Simulation summary

When a (110)-oriented surface of AmP (americium phosphide) (Fm-3m, #225) (film thickness 6.0 Å) is calculated with HSE06, the near-Fermi-level density of states (DOS, window half-width ≈ 0.2 eV) is 0.368 states/eV per atom, the spin polarization around the Fermi energy is 78.23 % and the highest spin magnetic moment among all atomic sites is 6.092 Bohr magnetons.
We ran HSE06 on a Se-on-Si substitution (site 1 of 7) in 21R-SiC (14.3% Se substitution) (remark: doubtful) and found that its cell spin magnetic moment is 0.430 Bohr magnetons and its highest spin magnetic moment among all atomic sites is 0.382 Bohr magnetons.
When an Au-on-Sn substitution in A15 V3Sn (Pm-3n, #223) (substitution level 1/8) is calculated with r2SCAN+SOC, the near-Fermi-level density of states (DOS, window half-width ≈ 0.4 eV) is 1.205 states/eV per atom.
We ran r2SCAN on a neutral S monovacancy (next to 1 Hg and 3 Zn) in CdHg2Zn3S6 (cadmium mercury zinc sulfide) (P3m1, #156) (48-atom host supercell) and found that its mean outward NN displacement Δr around the defect is -0.168 Å and its largest atomic shift in the host crystal is 1.597 Å.
When a (101)-oriented surface of BaCaAsF (P4/nmm, #129) (film thickness 8.4 Å) is calculated with LDA (remark: doubtful: the cells may differ in a second way, such as a distortion that only some of them made, so their differences needn't come from the stated change), the EA is 2.3 eV.
We ran r2SCAN on a (0001)-oriented surface of Ta-W compound Ta5W2 (R-3m, #166) (film thickness 13.0 Å) and found that its near-Fermi-level density of states (DOS, window half-width ≈ 0.2 eV) is 1.116 states/eV per atom.
We ran HSE06 on a Ge-on-Ga substitution (site 1 of 4) in Ga4Al3As6Sb (R3m, #160) (substitution level 1/12) and found that its computed electronic gap between occupied and empty levels is 0.000 eV.
We ran LDA on a neutral Ge vacancy (site 1 of 2) in Y6Ge3Se2Te (C2/m) (36-atom cell, from the pure elements) (remark: doubtful: it includes the strain energy of another functional's geometry) and found that its ΔE_f is 2.5 eV.
When Bi substituting for Ge in SnPtGe (F-43m) (1 in 8) is calculated with r2SCAN, the substitution energy E_sub is 0.7 eV.
When a P-on-O substitution in LiFeC2O6 (R-3, #148) (substitution level 1/24) is calculated with HSE06 (remark: not the ground state; doubtful), the computed widest band gap in the vicinity of the Fermi level is 1.346 eV.
When a (110)-oriented surface of Rh-Pd-Zn-Al compound RhPdZnAl (P4mm, #99) (film thickness 8.5 Å) is calculated with LDA, the computed energy gap is 0.0 eV.
When a Zr-on-Sn substitution in Ir-Sn compound IrSn (P-3m1, #164) (substitution level 1/18) is calculated with BEEF-vdW, the near-Fermi-level density of states (DOS, window half-width ≈ 0.4 eV) is 0.429 states/eV per atom.
We ran PBEsol on a Sn-on-Ge substitution (9-fold site) in Y5Ge6 (yttrium germanide) (Cmmm, #65) (substitution level 1/18) and found that its substitution energy E_sub is 0.5 eV.
When TiNi2Si6 (P-3m1) is calculated with r2SCAN+SOC, the near-Fermi-level density of states (DOS, window half-width ≈ 0.4 eV) is 0.341 states/eV per atom.
We ran SevenNet-l3i5+D3(BJ) (machine-learned potential) on a two-dimensional crystal of tetragonal antiperovskite Li2HOCl (3-layer stack) and found that its cleavage energy E_cl is 1.1 J m⁻².
When an In-on-Al substitution in Cu2Sb-type MnAlGe (P4/nmm, #129) (substitution level 1/8) is calculated with LDA, the near-Fermi-level density of states (DOS, window half-width ≈ 0.4 eV) is 0.638 states/eV per atom, the spin polarization around the Fermi energy is -29.91 %, the cell spin magnetic moment is 15.84 Bohr magnetons and the highest spin magnetic moment among all atomic sites is 2.029 Bohr magnetons.
When a (100)-oriented surface of Cu2SnS3 (copper tin sulfide) (Cmc21, #36) (film thickness 5.7 Å) is calculated with AM05 (remark: doubtful: it includes the strain energy of another functional's geometry), the surface formation energy is 0.3 J m⁻².
We ran PET-OMAD-S (machine-learned potential) on the Ti-Zn-Al compound Ti2ZnAl3 (P63/mmc, #194) and found that its polycrystalline shear modulus in the Voigt-Reuss-Hill approximation is 78.64 GPa, its Young's modulus (Voigt–Reuss–Hill average) is 191.1 GPa, its elastic stiffness coefficient c11 is 225.3 GPa, its elastic stiffness coefficient c12 is 46.84 GPa, its elastic stiffness coefficient c13 is 61.52 GPa and its elastic stiffness coefficient c33 is 214.8 GPa.
We ran MS0 on PtNi2B (Cmcm) (remark: doubtful: it includes the strain energy of another functional's geometry) and found that its heat of formation is -0.2 eV/atom.
When an Au-on-Pd substitution (site 2 of 2) in D022 TaPd3 (I4/mmm, #139) (substitution level 1/27) is calculated with LDA, the near-Fermi-level density of states (DOS, window half-width ≈ 0.4 eV) is 0.415 states/eV per atom.
When a neutral F vacancy in Rb2TcF6 (P-3m1) (27-atom cell) is calculated with r2SCAN (remark: doubtful: the average over energy may be far from the value at the Fermi level itself, and can even change the other way), the near-Fermi-level density of states (DOS, window half-width ≈ 0.4 eV) is 0.939 states/eV per atom.
We ran HSE06 on the neutral H interstitial in Y-Sc-Zn compound YSc2Zn (P4mm, #99) (pure-element reservoirs, 32-atom supercell) (remark: doubtful: it includes the strain energy of another functional's geometry) and found that its ΔE_f is -1.2 eV.
When a substitutional Au impurity (site 1 of 2) in Ge (P43212, #96) (substitution level 1/48) is calculated with AM05, the computed electronic gap between occupied and empty levels is 0.000 eV.
We ran rMS-RPBEl on the (101) surface of Rb2Hg2SnI4 (I4/mmm) (18.8 Å film) and found that its EA is 3.9 eV.